Calculated properties

Compound; Space group; System; Method; Remark; Result
galena (lead sulfide); -; Mn substitutional on Pb; DD-RSH-CAM; -; "Mn–S nearest-neighbour bond length for charge 0 2.61 Å; Mn off-site displacement, q = 0 0.11 Å"
NbB2; P6/mmm; interstitial Cl, another low site, Cl next to 2 B, 1.11 Å from the nearest ideal B site; DFT-r2SCAN; "not checked against measurements; the real crystal is probably full of vacancies, unlike this ideal one; the small cell strains the interstitial, raising its energy"; ΔE without ZPE vs. the lowest-energy r2SCAN site (Cl next to 1 B) 0.24 eV
the aqueous cleavage of the Zr-O bond of Zr(OSiH3)2(OH)-OSiH3 (a cluster model of a silicate of Zr) by HF; -; 3 further explicit waters, etchant at 1 mol/L, a path on which the metal first binds the new group; PBE0-D3(BJ)/SMD//B3LYP-D4; "this method missed its lab check; includes the metal's uptake of water; the metal may hold too few waters; forms with a further bridge, which can be much lower, were left out"; "ΔG(separated reactants → reactant complex) at 25 °C -35.6 kJ mol⁻¹; G_rel of the 1st TS (forming Zr–F bond, 25 °C, zero at separated reactants) 13.1 kJ mol⁻¹; ΔG(INT1) at 25 °C relative to separated reactants (scissile bond intact, incoming non-water ligand coordinated to the metal) -54.9 kJ mol⁻¹; Gibbs free energy of TS2 (2 H transfers) relative to the separated reactants at 25 °C -26.6 kJ mol⁻¹; Gibbs energy of the 2nd intermediate with respect to the infinitely separated reactants at 25 °C (bond retained, new group other than water coordinated to the metal) -30.5 kJ mol⁻¹; ΔG(separated reactants → Zr-O cleavage TS3) at 25 °C -7.7 kJ mol⁻¹"
Mo(110) with no preadsorbed species; -; band of the B-F stretch of F bonded to B (one mode per cell) at the reacting site before the step F* + BF2* → BF3 (earlier: BF3 dissociates at its bond to F), simulation cell of 1.1 nm²; r²SCAN+rVV10; such values missed their lab check in r2SCAN+rVV10; harmonic normal-mode frequency 1210 cm^-1
surface-hydroxylated α-Al2O3(0001) with bridge-bonded OH at an areal density of 15.3 nm⁻²; -; "band of the bend of OH bonded to two Al (the 2nd highest in wavenumber of 7 such; 2 modes per cell) at the reacting site before the step O-H* + (O)2MoF4* → (O)3MoF3* + HF (earlier: MoF6 binds at O-H and loses F as HF, then the grafted group loses F as HF to another O-H), simulation cell of 1.4 nm²"; DFT-PBEsol; "not checked against measurements; rough, from few k-points"; integrated IR absorption intensity per cell, summed over both in-plane polarisations 370 km/mol
4H-SiC; P63mc; P on Si's site next to a vacancy of Si, on the hexagonal site of Si and the quasi-cubic site of Si, net spin 2 μB at charge +1 and 3 μB at charge 0, in a metastable form at charge +1; DD-r²SCAN + one-dimensional multiphonon theory with HSE06 coupling; "the same atoms are lower as another defect; may be a broken-symmetry spin state; the spin is unsure; such values missed their lab check badly, and real capture can be far faster"; hole trapping cross-section at 300 K, direct multiphonon mechanism, trap charge 0 before capture 1.3e-17 cm²
XeF2 adsorbed on bare Cu(100); -; coverage 0.99 per nm², reacted: split into Xe (on Cu) and 2 × F (on Cu), 2 Xe-F bonds opened; rev-vdW-DF2; the same calculation in r2SCAN+rVV10 missed its lab check; E_ads for reactive adsorption from the gas phase (negative if exothermic) -4.70 eV
non-crystalline Ga-Zn oxide of metal composition Ga:Zn = 5:1; -; "O atom (bonded to 3 Ga; 2.83 Å from the defect) at interstitial H (charge +1; as a hydroxyl; nearest metals Ga at 2.4 Å, Zn at 2.6 Å, Ga at 2.6 Å, Zn at 3.1 Å and Ga at 3.1 Å)"; HSE06 on r²SCAN geometries; "such values missed their lab check; a learned potential made the glass; includes a lasting rearrangement of the glass"; C_Q(¹⁷O) 5.96 MHz
first transition state in aqueous cleavage of the Si-O bond of Si(CH3)(OH)2-OSiH3 (cluster model of a low-k organosilicate) by OH⁻; -; "4 further explicit waters, etchant at 1 mol/L, associative path; at this point: Si-O forms"; B3LYP-D4/C-PCM; -; "length of the Si–O bond to the leaving group 1.694 Å; imaginary frequency magnitude 178 cm^-1; Si-O distance (forming bond) 2.339 Å; angle between the incoming and leaving groups at the reaction center 172 deg"
clean (100) facet of TiN; -; ordered monolayer of the amine C10H6F17N (R-NH2 → RNH2*, R = 1H,1H,2H,2H-perfluorodecyl); rev-vdW-DF2; this kind of calculation missed its lab check; surface density that minimises the energy per adsorbed molecule (2.8, 3.2 and 3.74 compared) 3.20 molecules/nm²
hexagonal lanthanum oxide; -; Hf-Ge pair (Hf_La–Ge_La), charge +2, atom: Hf with 6 O at 2.09 to 2.17 Å, part of the defect; PBEsol ΔSCF on r²SCAN geometries; "such values missed their lab check, which had only other elements; the frozen core may make Hf's shifts 10 to 20% too large"; Hf 4f XPS chemical shift vs. Hf on the La site (q = +1) 0.13 eV
reaction in water with H2O and Si(OH)3(Si(SiH3)3) as reactants and Si(OH)4 and SiH(SiH3)3 as products; -; un-ionized molecules at 1 M in pure water, without explicit solvation; LC-ωPBE-D3(BJ)/SMD//B3LYP-D4; checked against only a few measurements; ΔrG(25 °C) -97.5 kJ mol⁻¹
CuInP2S6-type CuGaP2S6 monolayer; -; zero polar displacement, variable-cell relaxed; r²SCAN+rVV10; not checked against measurements; relative energy (polar phase taken as zero) 192.69 meV per 10-atom cell
interstitial O in amorphous InGaZnO4 of low density (5.53 g/cm³); -; at a site where it rests at charge 0 as a peroxide ion, with O bonded to Zn at 1.96 Å, In at 2.13 Å, and O bonded to In at 2.18 Å, In at 2.24 Å, In at 2.33 Å; HISS; "a learned potential made the glass; not checked against measurements, and a related check on crystals missed; a single hole may be bound too weakly; one site in one model; includes a lasting rearrangement of the glass"; U_eff -0.91 eV
LuAlSi; Cmcm; -; r²SCAN+SOC + Boltzmann transport; the same calculation in r2SCAN missed its lab check; "electrical resistivity due to phonon scattering at 373 K, current along a 13.8 μΩ·cm; electron-phonon resistivity at 373 K along [010] 34.2 μΩ·cm; electrical resistivity due to phonon scattering at 373 K, current along c 17.8 μΩ·cm; directionally averaged electron-phonon resistivity at 373 K 19.0 μΩ·cm"
Zn at the coincidence interface of Ir(111) with N-terminated TiN(111); -; one solute atom per 1.02 nm², matched at 16:13 surface cells, rotated by 13.9°, TiN strained by 0.8% and 0.8%; DFT-r2SCAN; "this method missed its lab check; an idealized interface, with no sites tried inside the TiN"; "Rice-Wang change in cleavage work per impurity atom (negative when embrittling), impurity left on the TiN side of the cleaved interface 0.64 eV; change in work of separation per unit area, solute on the TiN fracture surface 0.10 J m-2"
sphalerite (zinc sulfide); -; Sc substitutional on Zn, spin magnetic moments of 0 and 1 μB in charge states +1 and 0, respectively; DFT-r2SCAN; such energies were too low in their lab check; "vertical defect-to-conduction-band transition energy, initial charge 0 0.37 eV; vertical optical emission energy, defect to valence band, charge 0 before capture 2.34 eV"
α-quartz SiO2(10-10) surface with 7.6 vicinal Si-OH groups per nm²; -; "etch step (*O)Si(OH)3 + H2O(g) + H2O(g) → *OH + H2O(g) + Si(OH)4(g) (H2O breaking the last Si-O back bond, with a second H2O as the proton's relay; once the site has reacted with 2 H2O), in-plane cell area of 1.31 nm²"; r²SCAN+rVV10; "not checked against measurements; a better way to the gas may need less; other bonds change too"; energy required to desorb both gaseous products 1.94 eV
beta-gallium oxide; C2/m; Se substitutional on O, charge +3, spin 1/2, on the O site with 3 Ga at a mean 1.91 Å, about C1 symmetry, nucleus: Ga with 5 O at 1.88 to 2.02 Å and 1 Se at 2.89 Å, 2.89 Å from the atom with the most spin; DFT-HSE06; "this charge is never the stable one; the isotropic part lacks core polarization"; "isotropic hf interaction constant a of ⁶⁹Ga -17.4 MHz; ⁶⁹Ga anisotropic hyperfine parameter b (A∥ = a + 2b) 1.14 MHz"
the aqueous cleavage of the Si-Si bond of SiH(SiH3)2-SiH3 (a cluster model of silicon) by water; -; 2 further explicit waters, in pure water, direct path with no adduct; PBE0-D3(BJ)/SMD//B3LYP-D4; this method missed its lab check; "Gibbs free energy barrier at 25 °C (largest rise from the reactants or any preceding minimum) 147.9 kJ mol⁻¹; lg(k/s⁻¹) per bond from Eyring theory in pure H2O at 25 °C -13.1"
thermal-mode ALD of CoSi2, step 1 Co(CO)3(NO), step 2 SiH4, step 3 H2, on the CoSi2(110) growth surface with both Co and Si in the terminating layer; -; doses: 10 Pa for 2 s then 100 Pa for 10 s then 100 Pa for 10 s, with 5 s purges; a mean-field microkinetic model on optB88-vdW//rev-vdW-DF2 (worse than guessing on published processes); "this model missed its lab check; the model has no sink for the precursor's carbon, so any that stays limits growth; saturation is unsure, as dense layers rebuild the surface; no growth of CoSi2, with solid Si3N4 favoured; that may be false, as this functional puts deposition too far uphill"; "net Co GPC at 100 °C 0.00 atoms/nm²; net Si GPC at 100 °C 0.00 atoms/nm²; net Co GPC at 200 °C 0.00 atoms/nm²; net Si GPC at 200 °C 0.00 atoms/nm²; net Co GPC at 300 °C 0.00 atoms/nm²; net Si GPC at 300 °C 0.00 atoms/nm²"
wurtzite AlN with Li on 2.08% of the cation sites and Si on 4.17% of the cation sites; -; stress-free, one quasi-random Al45Si2LiN48 cell, uniform polarization reversal through the layered hexagonal structure; DFT-PBEsol; "the same calculation in r2SCAN+rVV10 missed its lab check; real films switch at far lower fields"; "forward-switching intrinsic Ec, from the steepest gradient of the energy–polarization path 26.8 MV/cm; theoretical intrinsic coercivity from the steepest slope of the polarization-reversal path, backward 26.9 MV/cm"
cluster of 4 Rh atoms on the bare monoclinic WO3(001) surface; -; lowest-energy 2D structure, lying flat; r²SCAN+rVV10; -; "r_min(Rh-Rh) within the cluster 2.25 Å; nearest-neighbour distance to surface O 2.03 Å; net Bader charge of the cluster 1.39 e; Hirshfeld net spin population N↑ − N↓ of the cluster 3.7 μ_B; cluster/support interaction energy with the isolated cluster kept at its adsorbed geometry (positive for attraction) 5.74 eV"
non-crystalline In-Zn oxide of metal composition In:Zn = 1:2; -; "In atom (bonded to 6 O; 3.81 Å from the defect) at interstitial H (charge -1; as H on metal; nearest metals Zn at 1.6 Å, In at 1.8 Å, Zn at 2.4 Å, Zn at 2.9 Å and Zn at 3.1 Å)"; LAK on r²SCAN geometries; "such values missed their lab check, which had only other elements; a learned potential made the glass; usually not the lowest form at this charge"; ¹¹⁵In NQCC (C_Q) 227 MHz
wurtzite ZnO(10-10) fluorinated to 11.9 F/nm²; -; "C atom (in CH3; bonded to 3 H, and to Zn of the surface) of reacted InMe3 (split into C2H6In (on F and O) and CH3 (on Zn)), adsorbed at an areal density of 0.75/nm²"; HSE06 ΔSCF on r²SCAN+rVV10 geometries; "not checked against measurements; the surface is metastable, as it has a lower form; other products may be lower"; EB(C 1s) − EB(C 1s, C bonded to 3 H and In in gas-phase InMe3) 0.58 eV
rock-salt Al0.67Sc0.33N co-doped with 4.17 at.% Mg and 4.17 at.% Si (cation basis); -; relaxed lattice parameters and positions (zero stress), one Al28Sc16Si2Mg2N48 SQS, no configurational averaging; r²SCAN+rVV10; not checked against measurements; a lattice parameter 4.217 Å
non-crystalline In-Ga oxide of metal composition In:Ga = 3:1; -; "In atom (neighbours O at 2.06, 2.08, 2.10, 2.19 and 2.20 Å; nearest metal Ga at 3.24 Å; 2.18 Å from the defect) at an O vacancy (charge +2; the missing O was bonded to 4 In; nearest metals In at 2.2 Å, In at 2.4 Å, In at 2.7 Å, In at 2.7 Å and In at 3.3 Å)"; LAK on r²SCAN geometries; "such values missed their lab check, which had only other elements; a learned potential made the glass; includes a lasting rearrangement of the glass"; "¹¹⁵In NQCC (C_Q) 219 MHz; electric-field-gradient (EFG) asymmetry η 0.86"
β-silicon nitride; -; C substitutional on N, Wyckoff 2c N site on the 3-fold axis, charge state +1, off-centre C, phonon–carrier scattering neglected, orientation-averaged; HSE06 (partly with r²SCAN force constants) + T-matrix and Boltzmann transport; "the same calculation in r2SCAN missed its lab check on dopants that give free carriers; the defect's scattering is probably a little low; this method makes the pure crystal's conductivity far too high; a defect's relative effect may be much too large"; "defect concentration for a 10% reduction in lattice thermal conductivity at 300 K 1.8e+19 cm⁻³; defect concentration for a 50% reduction in lattice thermal conductivity at 300 K 3.1e+20 cm⁻³"
reconstructed bare monoclinic HfO2(001) with 2.8 nm⁻² of O sites then each taken by 2 Cl; -; recoil ejection of HfCl from the surface, collective outward surface-normal recoil of 25.31 eV on HfCl with its co-shared ligands, 5 Hf-O, 1 Hf-Cl and 1 Cl-Hf substrate bonds, Hf 3.62 Å below the highest atom, 1.06 nm² cell, 0 K, one trajectory; r²SCAN molecular dynamics; -; net potential-energy increase ΔEp after 244.41 fs 16.33 eV
reaction of [Ge(H2O)4]²⁺ with C2H4NO2⁻ in water to give [Ge(C2H5NO2)(OH)(H2O)]⁺ and 2 H2O; -; ligand, in any protonation state: glycinate; ωB97M-V/SMD//B3LYP-D4 with 12 explicit outer waters; "this method missed its lab check; the method's mean absolute error on like measurements is 2.5 log units"; "log10 of the stability constant at 25 °C 13.1; standard molar Gibbs energy of reaction at 25 °C -74.9 kJ mol⁻¹"
adsorbed SiH3CH3 splitting into adsorbed CH3 and adsorbed SiH3 on the Si-terminated (10-12) facet of NbSi2, precovered with 3.9 N(CH3)2 nm⁻²; -; A = 1.53 nm²; RPBE//rev-vdW-DF2; "not checked against measurements; an adsorbed state may be short-lived"; reaction energy for separately adsorbed reactants and products 0.90 eV
HfO2 (amorphous) on MoS2 (monolayer); -; "O atom (bonded to 2 Hf at 1.91 to 1.97 Å with an angle of 122°; 2.3 Å from the defect's centre; 1.2 Å into the amorphous HfO2 from the interface) at an O vacancy (charge +2; 3.1 Å into the amorphous HfO2 from the interface) in a stack"; HSE06 on HSE06+D3(BJ) geometries; one small model of the interface; ground-state intrinsic atomic orbital (IAO) charge on the oxygen atom -0.72 e